BEEF-vdW predicts that tantalum tin telluride (Ta$_2$Sn$_3$Te$_{10}$) [No. 164] (biaxially strained by +1% in the (0001) plane) has an electronic DOS in a window of about ±0.4 eV centered on the Fermi energy of 0.567 states/eV per atom. LDA predicts that tantalum niobium chromium carbide (Ta$_3$Nb$_2$CrC$_6$) [No. 156] (-3% uniaxial strain parallel to [1$\bar{1}$00]) has an electronic DOS in a window of about ±0.4 eV centered on the Fermi energy of 0.414 states/eV per atom, a spin polarization near E$_F$ of 16.70 % and a maximum site-projected spin moment of 1.468 μ_B. WC predicts that IrGa intermetallic [No. 62] has an electronic DOS in a window of about ±0.4 eV centered on the Fermi energy of 0.625 states/eV per atom. r2SCAN+D3(BJ) predicts that Ti$_2$Pt$_3$S$_3$Se$_7$ [No. 156] (under 1 GPa pressure) has an electronic DOS in a window of about ±0.4 eV centered on the Fermi energy of 0.238 states/eV per atom. rev-vdW-DF2 predicts that WMo2O8 [P-3m1] (+1% biaxial strain in the (001) plane) has an electronic DOS in a window of about ±0.4 eV centered on the Fermi energy of 0.296 states/eV per atom, a ΔE vs. the undeformed cell of 1.397 meV/atom and an average in-plane stress (σ$_{xx}$ + σ$_{yy}$)/2 (tensile > 0) of 1.396 GPa. HSE06 gives manganese aluminum boride (Mn$_3$Al$_2$B$_2$) [No. 65] (ferromagnetic (100) planes stacked antiferromagnetically) an electronic DOS in a window of about ±0.4 eV centered on the Fermi energy of 0.191 states/eV per atom and a maximum site-projected spin moment of 3.132 μ_B. N12 predicts that Ru$_2$PdNiSiGe$_3$ [No. 8] has an electronic DOS in a window of about ±0.4 eV centered on the Fermi energy of 0.390 states/eV per atom. HSE06+D3(BJ) gives 4Hc-tantalum diselenide (biaxially strained by +1% in the (0001) plane) an electronic DOS in a window of about ±0.4 eV centered on the Fermi energy of 0.521 states/eV per atom. rev-vdW-DF2 gives Zr$_3$SnSe$_6$Te$_2$ [No. 1] (under 3 GPa pressure) an electronic DOS in a window of about ±0.4 eV centered on the Fermi energy of 0.297 states/eV per atom. PBEsol gives TaGe$_2$ (tantalum digermanide) [No. 62] (constrained to the MoGe$_2$ lattice) an electronic DOS in a window of about ±0.4 eV centered on the Fermi energy of 0.460 states/eV per atom, a modulus of rigidity (Hill average) of 112.1 GPa, a Hill-averaged Young's modulus of 286.1 GPa, a Poisson's ratio from the Hill-averaged bulk and shear moduli of 0.276, a longitudinal acoustic velocity (polycrystalline average) of 5.573 km s⁻¹ and a S-wave velocity of the polycrystalline material of 3.098 km s⁻¹. LDA predicts that silver gold indium antimonide (AgAu$_5$In$_4$Sb$_4$) [No. 2] (under 6 GPa pressure) has an electronic DOS in a window of about ±0.4 eV centered on the Fermi energy of 0.355 states/eV per atom. v2-sregTM gives Fe$_2$CoMn$_3$ intermetallic [No. 10] (under 8 GPa pressure) an electronic DOS in a window of about ±0.4 eV centered on the Fermi energy of 1.084 states/eV per atom and a maximum site-projected spin moment of 1.414 μ_B. MS1 predicts that Mg$_2$ScPd$_9$ intermetallic [No. 166] has an electronic DOS in a window of about ±0.4 eV centered on the Fermi energy of 0.626 states/eV per atom. LDA gives Ge$_{13}$C [No. 119] an electronic DOS in a window of about ±0.4 eV centered on the Fermi energy of 0.091 states/eV per atom. r²SCAN predicts that Co$_4$Au$_5$ intermetallic [No. 139] (ferromagnetic (001) planes stacked antiferromagnetically) has an electronic DOS in a window of about ±0.4 eV centered on the Fermi energy of 0.927 states/eV per atom and a maximum site-projected spin moment of 2.116 μ_B. r2SCAN+D3(BJ)-ATM predicts that V$_6$AlSn intermetallic [No. 147] has an electronic DOS in a window of about ±0.4 eV centered on the Fermi energy of 1.215 states/eV per atom and a total-energy difference E − E(ordered Pm$\bar{3}$) of -19.43 meV/atom. r²SCAN predicts that zirconium cobalt germanide (ZrCoGe) [No. 62] (biaxially strained by +1% in the (001) plane) has an electronic DOS in a window of about ±0.4 eV centered on the Fermi energy of 0.671 states/eV per atom, a ΔE vs. the undeformed cell of 2.503 meV/atom and an average in-plane stress (σ$_{xx}$ + σ$_{yy}$)/2 (tensile > 0) of 2.521 GPa. TM gives CaIr$_2$In$_9$ intermetallic [No. 191] (constrained to the BaIr$_2$In$_9$ lattice) an electronic DOS in a window of about ±0.4 eV centered on the Fermi energy of 0.322 states/eV per atom. SG4 predicts that tantalum molybdenum selenide (Ta$_4$MoSe$_{10}$) [No. 160] has an electronic DOS in a window of about ±0.4 eV centered on the Fermi energy of 0.531 states/eV per atom. PBEsol predicts that MnFe$_4$Co$_2$Pd intermetallic [No. 139] has an electronic DOS in a window of about ±0.4 eV centered on the Fermi energy of 0.988 states/eV per atom, a spin polarization near E$_F$ of -27.60 % and a maximum site-projected spin moment of 2.751 μ_B. r²SCAN gives HfFeRhIn intermetallic [No. 129] an electronic DOS in a window of about ±0.4 eV centered on the Fermi energy of 0.238 states/eV per atom and a total-energy difference E − E(ordered F$\bar{4}$3m) of -22.09 meV/atom. HISS predicts that V4CoNi3Si4 [Pmm2] (at 8 GPa) has an electronic DOS in a window of about ±0.4 eV centered on the Fermi energy of 0.258 states/eV per atom. LDA gives yttrium iridium germanide (Y$_4$Ir$_7$Ge$_6$) [No. 229] an electronic DOS in a window of about ±0.4 eV centered on the Fermi energy of 0.390 states/eV per atom. r2SCAN+rVV10 gives Ti$_2$Co$_3$NiAl$_{10}$ intermetallic [No. 38] (-0.8% uniaxial strain parallel to [010]) an electronic DOS in a window of about ±0.4 eV centered on the Fermi energy of 0.408 states/eV per atom. PBEsol gives VCo$_4$Ga$_3$ intermetallic [No. 65] (ordering with Cmmm symmetry, 33% of pairs unlike) an electronic DOS in a window of about ±0.4 eV centered on the Fermi energy of 0.751 states/eV per atom, a spin polarization near E$_F$ of 18.60 %, a maximum site-projected spin moment of 0.519 μ_B and a total-energy difference E − E(ordered I4/mmm) of 20.05 meV/atom. OFR2 predicts that titanium ruthenium silicide (TiRu$_6$Si$_5$) [No. 65] (+1% uniaxial strain parallel to [010]) has an electronic DOS in a window of about ±0.4 eV centered on the Fermi energy of 0.191 states/eV per atom. GFN1-xTB (tight binding) predicts that niobium tungsten zirconium sulfide (NbWZr$_2$S$_8$) [No. 156] has an electronic DOS in a window of about ±0.4 eV centered on the Fermi energy of 0.444 states/eV per atom. PBEsol predicts that HfZrTiNi$_4$As$_3$P [No. 6] ((001) biaxial strain, ε$_∥$ = +2%, ε$_⊥$ = 0) (remark: doubtful: the average over energy may be far from the value at the Fermi level itself, and can even change the other way) has an electronic DOS in a window of about ±0.4 eV centered on the Fermi energy of 0.429 states/eV per atom. v2-sregTM predicts that chromium sulfide (Cr$_7$S$_8$) [No. 12] (remark: not the ground state) has an electronic DOS in a window of about ±0.4 eV centered on the Fermi energy of 0.601 states/eV per atom, a spin polarization near E$_F$ of -6.26 % and a maximum site-projected spin moment of 2.678 μ_B. PBEsol predicts that MnN [I4/mmm] (+2% biaxial strain in the (100) plane) has an electronic DOS in a window of about ±0.4 eV centered on the Fermi energy of 0.505 states/eV per atom, a maximum site-projected spin moment of 2.872 μ_B, a ΔE vs. the undeformed cell of 9.515 meV/atom and an average in-plane stress (σ$_{xx}$ + σ$_{yy}$)/2 (tensile > 0) of 8.971 GPa. In the lab, unstrained MnN (θ, tetragonally distorted rocksalt, I4/mmm) shows an ordered moment of 3.3 μB (for Mn, 298 K, neutron powder diffraction). OFR2 predicts that ordered NiZr$_{0.625}$Ti$_{0.375}$ [No. 139] has an electronic DOS in a window of about ±0.4 eV centered on the Fermi energy of 1.118 states/eV per atom. PBEsol gives RaSr2Hg6As6 [P-31m] (remark: doubtful) an electronic DOS in a window of about ±0.4 eV centered on the Fermi energy of 0.106 states/eV per atom.